DFT results

Formula; Symmetry; Case; Method; Result
VAu₆Ag; P4/mmm; neutral point defect Au_V, 32 atoms per supercell; DFT-r2SCAN; "mean outward shift of the defect site's first shell of neighbours 0.033 Å; largest shift of a host atom 0.037 Å"
NpB2; P6/mmm; neutral Np vacancy, 24-atom cell; DFT-PBEsol; "mean outward shift of the defect site's first shell of neighbours -0.032 Å; largest shift of a host atom 0.037 Å"
Nb₁₅Ru; Pm3̄m; neutral point defect V_Nb (site 1 of 4), 32 atoms per supercell; DFT-r2SCAN; "mean outward shift of the defect site's first shell of neighbours -0.124 Å; largest shift of a host atom 0.124 Å"
PbSn₄S₅; I4; neutral point defect V_S (next to 1 Pb and 5 Sn), 30 atoms per supercell; DFT-r2SCAN; mean outward shift of the defect site's first shell of neighbours -0.167 Å
TiSi₂NbC₄; P3m1; neutral point defect V_Ti, 32 atoms per supercell; DFT-r2SCAN; "mean outward shift of the defect site's first shell of neighbours 0.132 Å; largest shift of a host atom 0.137 Å"
PdAu₁₂Ag₃; P4/mmm; neutral point defect Au_Ag (site 2 of 2), 32 atoms per supercell; DFT-r2SCAN; "mean outward shift of the defect site's first shell of neighbours 0.004 Å; largest shift of a host atom 0.012 Å"
Ta₂NbSbO₁₀; Cm; neutral point defect V_O (site 5 of 8), 28 atoms per supercell; DFT-PBEsol; "mean outward shift of the defect site's first shell of neighbours -0.002 Å; largest shift of a host atom 2.478 Å"
Hf₂TiCN₂; P3̄m1; neutral point defect V_Ti, 24 atoms per supercell; DFT-r2SCAN; "mean outward shift of the defect site's first shell of neighbours 0.107 Å; largest shift of a host atom 0.107 Å"
Y3Co7Ni2; C2/m; neutral Y-on-Ni antisite, 36-atom cell; DFT-r2SCAN; "mean outward shift of the defect site's first shell of neighbours 0.225 Å; largest shift of a host atom 0.289 Å"
SnGe₂STe₂; P3m1; neutral point defect V_S, 24 atoms per supercell; DFT-r2SCAN; "mean outward shift of the defect site's first shell of neighbours -0.099 Å; largest shift of a host atom 0.236 Å"
Cs₂V₅O₁₃; I4mm; neutral point defect Vac_Cs, 40 atoms per supercell; DFT-r2SCAN; "mean outward shift of the defect site's first shell of neighbours 0.018 Å; largest shift of a host atom 0.075 Å"
Ca₂SiS₄; Ama2; neutral point defect Si_S (5-fold site), 28 atoms per supercell; DFT-HSE06; "mean outward shift of the defect site's first shell of neighbours 0.167 Å; largest shift of a host atom 0.291 Å"